Calculated properties

When C interstitial near the interface of SiO2 on the (0001) and (000-1) faces of 4H-SiC, model 3 (0.6 Å into the amorphous SiO2 from interface 2, the C face, (000-1), of 4H-SiC against SiO2, bonded to 1 C + 1 O at charge +2, bonded to 1 C + 1 H + 2 Si at charge -2) is calculated with DFT-HSE06 (remark: one site in one model; includes a wider rearrangement of the stack; the defect moves or rebonds away from this site; not converged with the cell's size; this method missed its lab check), the effective correlation energy U_eff at charge state +1 is 0.58 eV and the effective correlation energy U_eff at charge state 0 is 1.92 eV.